DFT results

bixbyite indium sesquioxide, substitutional molybdenum impurity at the indium site, charge +2, spin 1/2, on the In site with 6 O at a mean 2.19 Å, about C2 symmetry, nucleus: In with 6 O at 2.10 to 2.44 Å, 3.44 Å from the atom with the most spin, mean of 2 alike by r2SCAN on HSE06 geometries (remark: the isotropic part lacks core polarization) => isotropic hyperfine coupling constant a<sub>iso</sub> for ¹¹⁵In 42.7 MHz, ¹¹⁵In dipolar hyperfine coupling T (A∥ = A<sub>iso</sub> + 2T) 0.54 MHz